{"compound": "wurtzite ZnO", "space_group": "P6_3mc", "system": "As(i) center, μi = μi(pure element) for every species", "method": "DFT-HSE06", "remark": "a lower state may be missing; not checked against measurements", "midgap formation energy [eV]": 2.94, "energetically most favorable charge state, Fermi level halfway between VBM and CBM [e]": 3, "E_form at the VBM (q = +3) [eV]": -0.88, "E_form at the VBM (q = +1) [eV]": 3.04, "E_form at the VBM (q = 0) [eV]": 5.19}
{"compound": "diamond-cubic Ge", "space_group": "Fd-3m", "system": "Sn on Ge's site, with the pure elements as reservoirs", "method": "DFT-HSE06", "remark": "an unsure finite-size correction; not checked against measurements", "midgap formation energy [eV]": 0.32, "energetically most favorable charge state, Fermi level halfway between VBM and CBM [e]": 0.00, "E_form at the VBM (q = 0) [eV]": 0.32}
{"compound": "zircon-type ZrSiO4", "system": "La(Si) center, μi = μi(pure element) for every species", "method": "rev-vdW-DF2 with HSE06 band edges", "remark": "not converged with the cell's size; not checked against measurements", "midgap formation energy [eV]": 4.16, "energetically most favorable charge state, Fermi level halfway between VBM and CBM [e]": -1}
{"compound": "ordered Hf0.5Zr0.5O2", "space_group": "P2_1", "system": "P(i) center, ordered alloy, chemical potentials referenced to the elemental phases", "method": "DFT-HSE06", "remark": "a lower state may be missing; not checked against measurements", "midgap formation energy [eV]": 3.93, "energetically most favorable charge state, Fermi level halfway between VBM and CBM [e]": 3, "E_form at the VBM (q = +3) [eV]": -4.69, "E_form at the VBM (q = +1) [eV]": 2.19, "E_form at the VBM (q = -1) [eV]": 9.83}
{"compound": "2H-MoSe2", "system": "F(Se) center, μi = μi(pure element) for every species", "method": "DFT-HSE06", "remark": "not checked against measurements", "midgap formation energy [eV]": -0.51, "energetically most favorable charge state, Fermi level halfway between VBM and CBM [e]": 0.00, "E_form at the VBM (q = +1) [eV]": -1.09, "E_form at the VBM (q = 0) [eV]": -0.51}
{"compound": "cubic SrTiO3", "system": "B(Ti) center, μi = μi(pure element) for every species", "method": "rev-vdW-DF2 with HSE06 band edges", "remark": "not checked against measurements", "midgap formation energy [eV]": 4.72, "energetically most favorable charge state, Fermi level halfway between VBM and CBM [e]": -1}
{"compound": "ferroelectric LiNbO3", "space_group": "R3c", "system": "Ta(Li) center, μi = μi(pure element) for every species", "method": "r2SCAN with HSE06 band edges", "remark": "not checked against measurements", "midgap formation energy [eV]": -4.58, "energetically most favorable charge state, Fermi level halfway between VBM and CBM [e]": 4}
{"compound": "2H-AlN", "system": "Ta(Al) center, μi = μi(pure element) for every species", "method": "rev-vdW-DF2 with HSE06 band edges", "remark": "not checked against measurements", "midgap formation energy [eV]": 2.87, "energetically most favorable charge state, Fermi level halfway between VBM and CBM [e]": 2}